According to LDA, AgAsCO (P2$_1$/m, monoclinic) has a harmonic mean of the directional hole effective masses of 0.328 m₀, a VRH shear modulus G of 7.09 GPa, a Young's modulus (Voigt–Reuss–Hill average) of 18.38 GPa and a VRH Poisson's ratio of 0.296.